First-principles data

According to HSE06-D3(BJ)//r2SCAN+rVV10, the reaction Al-O-H* + SiMe3(NMe2) → Al-O-SiMe3* + HNMe2 (next cycle's ligand exchange; following O-H* + AlMe3 → O-AlMe2* + CH4 and then O-AlMe2* + H2O → O-AlMe(OH)* + CH4 and then O-AlMe(OH)* + H2O → O-Al(OH)2* + CH4; the grafted Al is bonded to one O and one OH of the surface) on low-cristobalite SiO2(101) carrying 4.9 single (Q³) SiOH groups per 100 Å² (lateral cell size 1.63 nm²) (remark: r2SCAN+rVV10 missed its lab check on barriers; a higher saddle may lie on the way; the barrier may be largely the molecule's release from another site; the saddle covers only a later part of the step; the saddle covers only part of the step; the starting surface has a lower form) has a reverse barrier height measured from the adsorbed product state of 1.13 eV.
According to HSE06-D3(BJ)//r2SCAN+rVV10, the reaction GeH3SiH3(g) → GeH3* + SiH3* (dissociative adsorption) at two bonded surface atoms (bare Ge and bare Ge) on otherwise H-terminated Ge(110) (lateral cell area of 1.36 nm²) (remark: r2SCAN+rVV10 missed its lab check on barriers; a lower path may exist; other bonds change too; the product isn't quite the equation's) has a reverse activation barrier Ea(rev) of 0.71 eV.